cubic BAs (F-43m), As on B's site next to Si on B's site | r2SCAN | ΔE relative to the closest pair (lowest found, q = +3, d = 4.78 Å): -0.25 eV